[BEEF-vdW] NbAu2 in P6/mmm: net magnetic moment μ = 0.00 Bohr magnetons per atom
[DFT (r2SCAN)] NaMoO3(1 0 0) surface in Im-3: surface formation energy = 1.07 J/m²
[hybrid DFT (HSE06)] BiSc3O6 in Ia-3: computed electronic band gap = 3.09 eV
[r2SCAN+rVV10] CsSc6S9 in P-31m, spin-paired calculation: enthalpy of formation = -2.15 eV per atom
[DFT (r2SCAN)] Cu7O4 in R-3m: shear modulus = 4 GPa, Young's modulus = 12 GPa
[r2SCAN+rVV10] CuBSe2 in Pna21: enthalpy of formation = -0.19 eV per atom
[r2SCAN+rVV10] Zn2InNbN4 in I-42m: enthalpy of formation = -0.52 eV per atom
[DFT (PBEsol)] Zr3Ta2Ga3C(11-20) surface in P63/mcm: E_vac − E_F = 4.38 eV
[hybrid DFT (HSE06)] GeSb2Te4 in R3m: computed electronic band gap = 0.40 eV
[hybrid DFT (HSE06)] Ac2O2S in P-3m1: computed electronic band gap = 4.12 eV
[hybrid DFT (HSE06)] NiHfW3O12 in Pna21: computed electronic band gap = 5.15 eV
[DFT (r2SCAN)] ScVN in P4/nmm: enthalpy of formation = -1.36 eV per atom
[r2SCAN+rVV10] Hg2(S3)(SO4) in P-1: computed electronic band gap = 1.38 eV
[DFT (PBEsol)] Pt3BiSb2 in Cmcm, (130) surface: E_vac − E_F = 4.41 eV
[DFT (r2SCAN)] EuNi2As2 in P4/nmm: volume = 16.6 Å3/atom
[r2SCAN+rVV10] RhPd3Bi8(10-11) surface in R-3 (remark: perhaps lowered by a distortion): surface formation energy = 0.75 J/m²
[G0W0 with spin-orbit coupling] Bi5As11O23 in P1: computed electronic band gap = 3.61 eV
[DFT (r2SCAN)] CaRhSn2 in Cmcm: computed electronic band gap = 0.00 eV
[DFT (r2SCAN)] TlMg7Zn6Te7Se7(02-21) surface in R3 (remark: may be polar): surface formation energy = 0.41 J/m²
[DFT (r2SCAN)] Na2BiNbO6 in R3: theoretical density = 5.42 g/cm³, energy relative to competing phases = 45 meV atom⁻¹, E_coh = 4.76 eV per atom
[hybrid DFT (HSE06)] ZnBeSi2N4 in Pmn21: computed minimum vertical gap between the valence and conduction bands = 5.63 eV, theoretical density = 4.21 g/cm³, energy relative to competing phases = 51 meV atom⁻¹
[r2SCAN+rVV10] BaAl2Si3S10 in P4/mcc (remark: with most of the surface rearranged): average surface energy of the equilibrium crystal shape = 0.35 J/m², fractional area of the dominant set of symmetry-equivalent faces on the Wulff polyhedron = 44 %, flatness of the equilibrium crystal habit = 1, elongation of the crystal's equilibrium form = 3.34, ECS sphericity = 0.79, energy of formation of a 5 nm nanocrystal = -1.066 eV per atom
[r2SCAN+rVV10] Y2Se3 in R-3m: shear modulus = 17 GPa, Young's modulus = 44 GPa
[DFT (r2SCAN)] ZnAu2SiSe4 in I-4: volume = 23.7 Å3/atom